First-principles data

Task: estimate the PBEsol result for AgCd2GaS4 [Pmn21] (-3.6% uniaxial strain along [001]).
Answer: effective mass of electrons 0.13 m_e

Task: estimate the HSE06+D3(BJ) result for C14H4Se12 [#2] (on the lattice of C14H4S12).
Answer: effective mass of electrons 1.68 m_e

Q: What does r²SCAN give for BiNbO4 [C2/c]?
A: The effective mass of electrons is 1.16 m_e.

Q: What does r²SCAN give for Y2C3N6 [#12] (+1% uniaxial strain along [010])?
A: The effective mass of electrons is 0.80 m_e.

Q: What does TASK give for CdLi2SiTe4 [#121]?
A: The effective mass of electrons is 0.28 m_e.

Task: estimate the HSE06 result for BiTlF6 [Fm-3m] (+2.4% uniaxial strain along [001], other dimensions held).
Answer: effective mass of electrons 0.42 m_e

Q: What does mBJ give for A-type yttria [#164]?
A: The effective mass of electrons is 0.90 m_e.

Task: estimate the HISS result for N-niobium(V) oxide (+3% biaxial strain in the (100) plane, other dimensions held).
Answer: effective mass of electrons 0.74 m_e
In experiments on Nb2O5 (α), the electron mass is 4 m_e (oxygen-deficient, n-type, Seebeck effect).

Q: What does HSE06+D3(BJ) give for C3H12InN [R3m]?
A: The effective mass of electrons is 1.46 m_e.

Task: estimate the PBEsol result for Rb2SnBr2I2 [#139] (on the lattice of Rb2GeBr2I2).
Answer: effective mass of electrons 0.08 m_e

Q: What does HSE06+D3 give for In4Ga2Se5S [#156] (at 2 GPa)?
A: The effective mass of electrons is 0.14 m_e.

Task: estimate the vdW-DF-C09 result for Cs2GeClBr3 [Immm] (-3% biaxial strain in the (001) plane, other dimensions held).
Answer: effective mass of electrons 0.16 m_e

Task: estimate the HSE06 result for Li2AlH5 [P4/mmm].
Answer: effective mass of electrons 0.64 m_e

Task: estimate the LDA result for C22H8NiO6S12 [#14] (at 3 GPa) (remark: doubtful).
Answer: effective mass of electrons 2.06 m_e

Task: estimate the r2SCAN+D3(BJ) result for C10H4F2O2S [#62] (at 6 GPa) (remark: doubtful: the result may have an error that comes from the set-up or the analysis).
Answer: effective mass of electrons 2.27 m_e

Q: What does PBEsol give for Al3PAsSb [#156] (on the lattice of Ga3PAsSb) (remark: doubtful: the gap is so narrow that the bands may be inverted)?
A: The effective mass of electrons is 0.37 m_e.